DFT results

When Zr4RhCu (Cmmm) is calculated with HSE, the bulk modulus B_0 is 130 GPa.
We ran HSE on NaH (P63/mmc) and found that its calculated bandgap energy is 3.4 eV.
We ran WC on YZrZn2 (Fm-3m) and found that its density of states within about 0.2 eV of the Fermi energy is 1.075 states/eV per atom and its Fermi-surface average of v_F is 2.416 10⁵ m/s.
We ran BLYP on Ti₂CuAl (Amm2) and found that its density of states within about 0.2 eV of the Fermi energy is 1.238 states/eV per atom and its Fermi-surface average of v_F is 1.891 10⁵ m/s.